DFT results

Formula & Space group & Case & Method & Remark & Result \\
\hline
tetragonal MnCu7 & I4/mmm & - & r2SCAN+DMFT at 600 K with a fixed double counting, paramagnetic, with an assumed rate for phonons & - & ρ(T = 600 K) calculated within DMFT 60 micro-ohm cm; thermopower at 600 K from DMFT 28 uV/K \\
orthorhombic Cs2GaO2 & Ibam & - & r2SCAN & the magnetic order is undecided & magnetic moment 0.05 Bohr magnetons per atom \\
monoclinic ordered CuInSe1.5S0.5(20-1) & C2 & - & r2SCAN & - & E_surf 0.45 J/m^2 \\
TaVN & P4/nmm & (001) surface & r2SCAN & - & E_surf 1.20 J/m^2 \\